DFT-PBEsol gives CuCr$_2$O$_3$ [C2/m] a mass density of 5.984 g/cm3, an average nearest-neighbor distance of 2.007 Å, a lattice constant a of 5.438 Å, a lattice parameter b of 8.799 Å, a cell length c of 5.385 Å and a conventional unit-cell parameter β of 111.8 deg.
DFT-PBEsol predicts that In3Ga2AlP6 [P3m1] has a mass density of 4.245 g/cm3, an average nearest-neighbor distance of 2.416 Å, a lattice constant a of 3.989 Å, a cell length c of 19.77 Å and a ⟨d⟩ from the P site to its 4 NNs of 2.454 Å.
DFT-r2SCAN gives Y$_2$Hf$_2$O$_7$ pyrochlore (-2% [001] uniaxial strain) a mass density of 7.636 g/cm3, an average nearest-neighbor distance of 2.108 Å, a minimum first-shell coordination distance d$_{min}$ of O of 2.052 Å, a first-shell O bond distance (max.) of 2.252 Å and a mean lateral strain ε$_{lat}$ of 0.510 %.
DFT-PBE gives rock salt BP a mass density of 3.443 g/cm3, an average nearest-neighbor distance of 2.160 Å, a lattice constant a of 4.320 Å and a shortest distance between boron and a neighbouring atom of 2.160 Å. In experiments on BP (sphalerite, F-43m), the density is 2.97 g/cm³ (theoretical (X-ray) density).
DFT-PBEsol gives Fe$_6$CoMnNi$_2$ [P4mm] (remark: doubtful) a mass density of 8.799 g/cm3, an average nearest-neighbor distance of 2.441 Å, a lattice constant a of 2.441 Å, a cell length c of 17.93 Å and a ⟨d⟩ from the Mn site to its 12 NNs of 2.449 Å.
DFT-PBEsol predicts that MnSe$_2$ [Pa-3] has a mass density of 7.253 g/cm3, an average nearest-neighbor distance of 2.399 Å, a lattice constant a of 5.798 Å and a ⟨d⟩ from the Se site to its 4 NNs of 2.441 Å.
DFT-PBE gives WTa2 [P-3m1] a mass density of 17.31 g/cm3, an average nearest-neighbor distance of 2.810 Å, a lattice constant a of 4.607 Å, a cell length c of 2.849 Å and a ⟨d⟩ from the Ta site to its 8 NNs of 2.836 Å.
DFT-PBEsol gives Pb$_2$BiTaO$_6$ [Amm2] a mass density of 9.012 g/cm3, an average nearest-neighbor distance of 2.066 Å, a lattice constant a of 8.059 Å, a lattice parameter b of 6.339 Å, a cell length c of 6.495 Å and a ⟨d⟩ from the Bi site to its 6 NNs of 2.317 Å.
DFT-PBEsol gives LiLa$_3$In$_4$ [I4mm] a mass density of 6.561 g/cm3, an average nearest-neighbor distance of 3.135 Å, a lattice constant a of 7.271 Å, a cell length c of 8.453 Å and a ⟨d⟩ from the Li site to its 13 NNs of 3.442 Å.
DFT-PBE gives β-tin Si a mass density of 3.024 g/cm3, an average nearest-neighbor distance of 2.498 Å, a lattice constant a of 4.816 Å, a cell length c of 2.660 Å and a shortest distance between silicon and a neighbouring atom of 2.498 Å. In the lab, Si (Fd-3m) shows a density of 2.35 g/cm³ (298 K).
DFT (LDA) gives PbHfH$_6$ [C2/m] a mass density of 9.892 g/cm3, an average nearest-neighbor distance of 2.029 Å, a lattice constant a of 6.907 Å, a lattice parameter b of 3.191 Å, a cell length c of 6.745 Å and a conventional unit-cell parameter β of 117.8 deg.
DFT-r2SCAN predicts that Hf$_3$Si$_3$N$_8$ [C2] has a mass density of 7.486 g/cm3, an average nearest-neighbor distance of 1.793 Å, a lattice constant a of 9.278 Å, a lattice parameter b of 7.334 Å, a cell length c of 6.596 Å and a conventional unit-cell parameter β of 133.7 deg.